Calculations on an In atom (bonded to 4 O and 1 H; to 5 O without the defect; 1.90 Å from the defect) at an O vacancy holding one H (charge +1; as H on metal; the missing O was bonded to 1 In, 1 Ga and 2 Zn; nearest metals In at 2.0 Å, Zn at 2.1 Å, Zn at 2.3 Å, Ga at 2.5 Å and In at 3.6 Å) in a-In–Ga–Zn–O with cation ratio In:Ga:Zn = 3:2:1 with r2SCAN (remark: such values missed their lab check, which had only other elements; a learned potential made the glass; includes a lasting rearrangement of the glass) yield a C_Q (e²qQ/h) of ¹¹⁵In of -110 MHz and an EFG tensor asymmetry of 0.80.
Calculations on the reaction of WH₃Cl₂ with H₂ to form WH₄Cl and HCl in the gas phase with PBE0-D3(BJ)//ωB97X-D3(BJ) (remark: the same calculation in ωB97M-V missed its lab check on transition metals' reaction enthalpies; strong spin-orbit coupling is left out) yield an enthalpy change of the reaction at 298 K of 139.9 kJ mol⁻¹.
Calculations on wurtzite Al₀.₇₅Sc₀.₂₅N alloyed with Mg and Ti at 8.33% and 8.33% of the cation sites, respectively (cell relaxed to zero stress, single Al₂₈Sc₁₂Ti₄Mg₄N₄₈ SQS, all units switched together via the layered hexagonal phase) with r2SCAN (remark: the same calculation in r2SCAN+rVV10 missed its lab check; real films switch at far lower fields) yield an Ec (intrinsic, max. path slope, forward) of 10.8 MV/cm and a backward intrinsic coercive field (maximum-slope estimate from the switching path) of 9.5 MV/cm.
Calculations on a hydroxyl's O at interstitial H (charge -1; with two electrons trapped on metals) in a-In–Ga–Zn–O with cation ratio In:Ga:Zn = 1:3:6 with r2SCAN ΔSCF (remark: a learned potential made the glass; without the cell's charged background, about 0.2 eV higher per unit of positive charge; some sites may ionize in a larger cell; some sites include a lasting rearrangement of the glass; most sites are probably less stable than at charge +1) yield an O 1s core-level shift (CLS) averaged over the 4 sites with 2 Zn as bonded neighbours and referenced to the mean O binding energy in the defect-free film of 0.44 eV and an O 1s core-level shift (CLS) averaged over the 4 sites with 3 Zn as bonded neighbours and referenced to the mean O binding energy in the defect-free film of 0.88 eV.
With r2SCAN on HSE06 geometries, we obtain for an iron-on-gallium substitution neighboring an indium-on-gallium substitution in monoclinic gallium sesquioxide (charge +1, spin 2, on the Ga site with 6 O at a mean 2.00 Å and the Ga site with 6 O at a mean 2.00 Å, about C1 symmetry, nucleus: Fe with 6 O at 1.82 to 2.10 Å, part of the defect and with the most spin) (remark: transition-metal guests' couplings missed their lab check; the ground state is unsure; the orbital term is left out, and may be large) an isotropic component of the ⁵⁷Fe A tensor of -14.1 MHz and an axial component T of the ⁵⁷Fe hyperfine tensor (A∥ = a_iso + 2T) of 3.29 MHz.
Calculations on copper on the titanium sublattice at the γus configuration for (101̄0) slip by 1/3[1̄21̄0] in titanium (P6₃/mmc, #194) with r2SCAN (remark: not checked against measurements; this method probably overstates the magnetism) yield an E_seg at the site nearest the fault plane, negative for binding of 0.129 eV and a minimum segregation energy among sites near the fault, negative if attractive of -0.314 eV.
With RPBE//r2SCAN+rVV10, we obtain for the reaction Cl(g) + H* → HCl(g) (abstraction by a radical) at a surface Si atom on H-terminated Si(111) (1.15 nm² surface cell) (remark: r2SCAN+rVV10 missed its lab check on barriers; a lower path may exist; a state is metallic, and so sensitive to the k-mesh; other bonds change too) a ΔE‡ relative to separated reactants of -0.60 eV and a back-reaction barrier from the surface-bound products of 0.56 eV.
Calculations on gaseous Zn(iPr)2 (name: diisopropylzinc) with G0W0@ωB97X-D3(BJ)//ωB97X-D3(BJ) yield an EB of occupied level 1 (numbered from the HOMO, degenerate levels grouped) of 8.3 eV.
Calculations on Al(CH₃O)(CH₃)₂* → Al(CH₃)₂* + CH₃O* on D0₂₃ ZrAl₃(110) (Al-terminated) with harmonic transition-state theory on RPBE//rev-vdW-DF2 yield a lg(k_fwd/s⁻¹) at 200 °C of 6.4, a lg(k_fwd/s⁻¹) at 300 °C of 7.5, a lg(k_fwd/s⁻¹) at 400 °C of 8.2, a log10 kb (s⁻¹ per site, unit coverages) at 300 °C of 7.8 and a log10 of the reactive sticking coefficient at 300 °C of -3.4.
With PBEsol ΔSCF on r2SCAN+rVV10 geometries, we obtain for a C atom (in C7H9O3Ru; bonded to H, 2 C and Ru; one of 2 alike) of the adsorbed product of the step O-Ru(EtCp)* + O3 → O-Ru(EtCpO3)* (earlier: Ru(EtCp)(dmpd) binds at O-H and loses dmpd as Hdmpd; dmpd = 2,4-dimethylpentadienyl) on low-cristobalite SiO₂ (101) facet terminated by single silanols at 4.9/nm² (surface concentration Γ = 0.61 nm⁻²) (remark: its lab check passed, but had no case like this; the product may have lower forms) a binding energy Eb of the carbon 1s level with respect to the vacuum level of the surface without adsorbates (calibrated to one measured line) of 290.23 eV.
Calculations on a Ga atom (with a share of the trapped electrons; neighbours O at 1.85, 1.88 and 1.90 Å; nearest metal Ga at 2.45 Å; 1.61 Å from the defect) at an O vacancy (charge 0; the missing O was bonded to 2 Ga and 1 Zn; nearest metals Ga at 1.6 Å, Ga at 1.6 Å, Zn at 2.3 Å, Ga at 2.9 Å and Ga at 3.2 Å) in amorphous Ga-Zn oxide (Ga:Zn = 5:1) with r2SCAN (remark: not checked against measurements; a learned potential made the glass; with the core hole its sign may differ) yield an initial-state Ga 1s core-level binding energy shift relative to the Ga average in the defect-free film of -0.15 eV and a ΔEB(Ga 1s, initial state) with respect to the same site in the defect-free cell of 0.22 eV.
With HSE06, we obtain for a nitrogen interstitial defect in GaAl₃P₄ (P4̄3m, #215) (chemically ordered alloy, elemental reservoirs (Δμi = 0 for all species)) (remark: a lower state may be missing; not checked against measurements) an energy of defect formation with the Fermi level at the gap centre of 1.88 eV, a favored charge state for the Fermi level at the gap center of 0.00 e, an energy of formation for net charge +2 with the electron chemical potential at the VBM of 1.42 eV, an energy of formation for net charge +1 with the electron chemical potential at the VBM of 1.51 eV, an energy of formation for net charge 0 with the electron chemical potential at the VBM of 1.88 eV and an energy of formation for net charge -1 with the electron chemical potential at the VBM of 3.37 eV.
With LDA on r2SCAN+rVV10 geometries, we obtain for the short-circuited Ru/wz-Al₀.₆₇Sc₀.₃₃N/Ru heterostructure with all layers (0001)-oriented (8 cation planes thick, ordered alloy with zigzag chains of the rarer cation, hcp Ru strained to fit the film, abrupt single-domain model, with 1/3 N added for each outermost cation at its top interface, at the top electrode) (remark: the same calculation in r2SCAN+rVV10 missed its lab check; includes any change in the interface's bonding) a change in electron barrier height on polarisation reversal (pointing away from the electrode minus towards it) of 0.06 eV.
With HSE06, we obtain for a manganese-on-lanthanum substitution in hexagonal lanthanum sesquioxide (P3̄m1, #164) (charge +2, spin 1, about C3v symmetry, nucleus: Mn with 4 O at 1.68 to 1.73 Å, part of the defect and with the most spin) (remark: transition-metal guests' couplings missed their lab check; the orbital term is left out, and may be large) a ⁵⁵Mn isotropic hyperfine coupling constant of -96.9 MHz and a ⁵⁵Mn dipolar HFC constant (A∥ − A_iso)/2 of 46.6 MHz.
Calculations on the aqueous ligand substitution [RuO(OH)₄] + C₂H₄O₂ → [RuO₂(C₂H₃O₂)(OH)(H₂O)] + H₂O (ligand, in any protonation state: acetate) with r2SCAN-D4/SMD//B3LYP-D4 with 12 explicit outer waters (remark: not checked against measurements, and ωB97M-V/SMD's mean absolute error on binding constants is 2.5 log units; a structure keeps a stray imaginary mode) yield a decimal logarithm of the equilibrium constant K at 25 °C of 3.7.
Calculations on Cl-adsorbed Si(111) (θ = 7.8 Cl/nm², clean starting surface: 2×2 with adatoms and rest atoms) (surface unit cell of 1.53 nm²) with HSE06//r2SCAN+rVV10 (remark: a rebuilt layer, which a real surface needn't reach; r2SCAN+rVV10 missed its lab check on level shifts) yield an E_VBM − E_vac for the upper half of the slab of -6.27 eV and an E_LUMO − E_vac for the upper half of the slab of -4.63 eV.
With r2SCAN+rVV10, we obtain for the reaction N(surface) + 3 HBr(g) → 3 Br(surface) + NH3(g) on initially bare GaN(10-10), after replacing 1.0 N per nm² by 3 Br each (0.99 nm² cell) (remark: not checked against measurements) a coverage-averaged reaction energy, 0 → this coverage of -4.77 eV.
With PBEsol on HSE06 geometries, we obtain for a manganese-on-hafnium substitution in zircon-type hafnium(IV) silicate (charge -2, spin 5/2, about D2d symmetry, nucleus: O with 1 Si at 1.63 Å and 2 Hf at 2.07 to 2.33 Å, 4.57 Å from the atom with the most spin, mean of 4 alike) a ¹⁷O isotropic hyperfine coupling constant of -0.60 MHz, an anisotropic part b of the ¹⁷O hyperfine interaction (A∥ = a_iso + 2b) of -0.15 MHz, an electric quadrupole interaction constant eQV_zz/h of O-17 of -2.56 MHz and a spin-up minus spin-down electron count in the atom's Voronoi cell of 0.003 electrons.
With r2SCAN with semicore states, we obtain for a Zn atom (bonded to 4 O at 1.86 to 2.11 Å) in amorphous Ga-Zn oxide (Ga:Zn = 1:2) (defect-free, quenched sample 5) (remark: such values missed their lab check; a learned potential made the glass) a ⁶⁷Zn C_Q of 33.6 MHz.
Calculations on an O atom (bonded to 1 In, 1 Ga and 2 Zn; 3.13 Å from the defect) at an O vacancy (charge 0; the missing O was bonded to 1 Ga and 3 Zn; nearest metals Zn at 1.2 Å, Ga at 1.9 Å, Zn at 2.3 Å, Zn at 2.6 Å and Zn at 3.6 Å) in a-In–Ga–Zn–O with cation ratio In:Ga:Zn = 2:1:2 with HSE06 on r2SCAN geometries (remark: such values missed their lab check; a learned potential made the glass) yield a ¹⁷O C_Q of -2.67 MHz.
Calculations on a surface O atom (bonded to H and Ga, and to Ti of the adsorbate; donating an H bond to O; 1.4 Å below the adsorbate-free surface's top heavy atom) beside the adsorbed product of the step O-Ti(OiPr)3* + H2O → O-Ti(OH)(OiPr)2* + iPrOH (earlier: Ti(OiPr)4 binds at O-H and loses OiPr as iPrOH) on amorphous InGaZnO₄ surface with OH at an areal density of 6.9 nm⁻² (surface concentration Γ = 0.86 nm⁻²) with HSE06 ΔSCF on r2SCAN+rVV10 geometries (remark: its lab check passed, but had no case like this; one small patch, and a learned potential made the glass; the surface is metastable, as it has a lower form; the product may have lower forms) yield a binding energy Eb of the oxygen 1s level with respect to the vacuum level of the surface without adsorbates (calibrated to one measured line) of 536.22 eV and an O 1s BE shift from the substrate signal of 1.68 eV.
Calculations on P42/nmc tetragonal Hf₀.₅Zr₀.₅O₂, Sr on 3.12% of cation sites, compensating O vacancies on 1.56% of O sites (epitaxially strained to the (111) plane of the polar phase at +1% biaxial strain, in its own lowest-energy orientation, single Zr₁₆Hf₁₅SrO₆₃ SQS) with HSE06 on r2SCAN+rVV10 geometries (remark: the same calculation in r2SCAN+rVV10 missed its lab check) yield an energy referenced to the polar Pca21 film of 33.6 meV per formula unit.
Calculations on a surface W atom (bonded to O and 10 W, and to Zn of the adsorbate; 1.2 Å below the adsorbate-free surface's top heavy atom; one of 2 alike) beside the adsorbed product of the step ZnEt2 → ZnEt* + Et* on (110) surface of tungsten with a 2×1 superstructure of oxygen in threefold hollows at half-monolayer coverage (surface concentration Γ = 0.88 nm⁻²) with RPBE ΔSCF on r2SCAN+rVV10 geometries (remark: its lab check passed, but had no case like this; the product may have lower forms) yield a binding energy of the W 4f7/2 photoemission line (zero at the Fermi level, calibrated using one measured line) of 31.36 eV and a W 4f7/2 BE shift from the substrate signal of -0.03 eV.
With binary-encounter-Bethe (BEB) theory on G0W0 levels//ωB97X-D3(BJ), we obtain for gaseous Si(NH2)4 (name: tetraaminosilane) (remark: not checked against measurements) an electron energy at the peak of the ionisation cross section of 75 eV.
With rev-vdW-DF2//r2SCAN+rVV10, we obtain for Hf(NMe2)4 on bare NiO(100) (non-dissociative adsorption, θ = 0.73 nm⁻²) (remark: not checked against measurements; no Hubbard U) an adsorption energy (negative if bound) of -3.04 eV.
With r2SCAN molecular dynamics, we obtain for one impact of a neutral 35 eV Ar atom on rearranged form of amorphous Al2O3 with F (incident along the normal, aimed at a point 0.1 Å from the highest Al atom, on a line that passes 0.84 Å from F 1.3 Å above the top and 0.10 Å from Al at the top, slab at 0 K, depths below the host's highest atom, negative above it) (remark: one trajectory, not a mean; a learned potential made the glass) a total kinetic energy of the slab atoms after 182.6 fs of 12.12 eV and a total kinetic energy of the slab atoms after 266.6 fs of 11.27 eV.
Calculations on a lithium substitutional in carbon (Fd3̄m, #227) (charge -2, spin 1/2, about C3v symmetry, nucleus: Li with 7 C at 1.70 to 2.40 Å, part of the defect, 1.86 Å from the atom with the most spin) with PBEsol on HSE06 geometries yield an isotropic hyperfine constant a(⁷Li) of 36.8 MHz, a dipolar HFCC A_dip of ⁷Li (A∥ = A_iso + 2A_dip) of 5.11 MHz, a ⁷Li quadrupolar coupling constant CQ of -0.55 MHz and a spin-up minus spin-down electron count in the atom's Voronoi cell of 0.089 electrons.
With PBEsol, we obtain for the band of the antisymmetric Si-C stretch of CH3 bonded to Si (mixed with the rock of CH3 bonded to Si; 2 modes per cell) at the reacting site after the step O-H* + SiMe3(NMe2) → O-SiMe3* + HNMe2 on hydroxylated monoclinic ZrO2(-111), with 4.5 bridging OH per nm² (1.3 nm² cell) (remark: not checked against measurements; the product may have lower forms) an IR band intensity per simulation cell (electric field along the surface normal) of 0.2 km/mol.
Calculations on the reaction Al(EtCp)(CH3)2* → Al(EtCp)(CH3)* + CH3* on Al-terminated Ni2Al3(10-11) with rev-vdW-DF2 (remark: this method missed its lab check; an adsorbate's ring lies on the surface, and has nearly left its metal; the saddle has no imaginary mode on a rigid slab; the saddle is mainly another motion than the bond's breaking; further bonds break past the saddle) yield an activation energy from the adsorbed reactant of 0.19 eV.
With optB88-vdW//rev-vdW-DF2, we obtain for Si₂Cl₆* on Si-terminated NbSi₂(101̄2) precovered with 13.7 Si*/nm² (1.53 nm² surface supercell) (remark: the same calculation in rev-vdW-DF2 missed its lab check on clean surfaces; the layer has a lower arrangement that the search missed) an adsorption energy E_ads (negative = bound) of -0.78 eV and a weakening of adsorption relative to the clean surface (positive if weaker) of -0.11 eV.
With optB86b-vdW, we obtain for a bilayer of ZrSSe (S-Zr-Se from the bottom) on SnS2 in AbC BaC stacking (sites lettered from the bottom, anions in capitals, strained to a common lattice) (remark: not checked against measurements) an electrostatic potential jump from the vacuum below to the vacuum above of -21.6 mV, an ω_shear (rigid layers) of 18.5 1/cm and a layer-breathing mode (LBM) frequency for rigid layers of 35.1 1/cm.
With ωB97M-V//ωB97X-D3(BJ), we obtain for the gas-phase dissociation RhCp(CO)(thf)⁺ → RhCp(thf)⁺ + CO (thf: tetrahydrofuran) (remark: not checked against measurements) an energy of dissociation at 0 K of 1.54 eV.